Simulation summary

- ordered In$_{0.2}$Al$_{0.8}$Sb [I$\bar{4}$, no. 82]: DFT (PBEsol) (remark: doubtful) electron effective mass m* 0.16 mₑ
- Be$_2$Si$_2$P$_3$As [C2, no. 5]: N12 electron effective mass m* 0.34 mₑ
- Cd2Mg4SOTe4 [C2]: DFT (PBEsol) electron effective mass m* 0.15 mₑ
- BaPdO$_3$ [P6$_3$mc, no. 186]: OFR2 electron effective mass m* 1.39 mₑ
- NaLuAs$_2$O$_6$ [R3, no. 146]: r2SCAN+D3(BJ)-ATM electron effective mass m* 0.87 mₑ
- CsTlSnCl5Br [Imm2]: DFT (r2SCAN) electron effective mass m* 0.52 mₑ
- ScGaAl$_2$N$_4$ [Cmmm, no. 65]: TASK electron effective mass m* 0.56 mₑ
- MgCdZn$_2$O$_4$ [P$\bar{4}$2m, no. 111]: HLE17 electron effective mass m* 0.30 mₑ